First-principles data

According to BLYP, Ir₂NiCu₂Al₃ [Cmm2, No. 35] has a density of states within about 0.4 eV of the Fermi level of 0.515 states/eV per atom.
At the r²SCAN+SOC level, La₂Pd₄As₃Te [P4̄m2, No. 115] shows a density of states within about 0.4 eV of the Fermi level of 0.455 states/eV per atom.
At the DFT-PBEsol level, a neutral Zn vacancy (site 3 of 3) in Sr4Zn3Si [Pmm2] (32-atom cell) shows a density of states within about 0.4 eV of the Fermi level of 0.779 states/eV per atom.
According to DFT (LDA), neutral Ge_C (site 2 of 3) in Ge₄Si₅C₃ [P3m1, No. 156] (periodic cell with 36 atoms) has a density of states within about 0.4 eV of the Fermi level of 0.161 states/eV per atom.
At the DFT-PBEsol level, Nb substituting for Ta in TaSnS4 [P21/m] (1 in 4) shows a density of states within about 0.4 eV of the Fermi level of 0.263 states/eV per atom.
At the DFT (LDA) level, Bi_Rh in CsCl-type RhIn [Pm3̄m, No. 221] (1/16 substitution) shows a density of states within about 0.4 eV of the Fermi level of 0.543 states/eV per atom.
At the hybrid DFT (HSE06) level, Na_Cr in C15 TaCr₂ (1/16 substitution) shows a density of states within about 0.4 eV of the Fermi level of 0.454 states/eV per atom.
At the vdW-DF-cx level, Si_Ge in Mg₂Cu₃Ge [R3̄m, No. 166] (1/4 substitution) shows a density of states within about 0.4 eV of the Fermi level of 0.256 states/eV per atom.